interstitial hydrogen at an asymmetric 70° grain boundary in hexagonal close-packed ruthenium, boundary planes (10 -6 -4 1)/(8 -6 -2 -9) (site ranked 102 of 112 from the most stable by a learned potential, 0.99 solute atoms per nm²) was studied in r2SCAN, where its minimum H-Ru internuclear distance equals 1.76 Å, its Bader partial charge on the H solute equals -0.27 e and its V_Vor of solute H equals 8.2 Å^3.
Within r2SCAN, interstitial H at the Σ7 (321)[-111] symmetric tilt grain boundary in CsCl-type RuAl (1.0 solute atoms per nm²) is found to have a minimum H-Ru internuclear distance of 1.73 Å, a minimum H-Al internuclear distance of 1.93 Å, a Bader partial charge on the H solute of -0.42 e and an additional expansion perpendicular to the boundary plane vs. the clean boundary of 0.05 Å.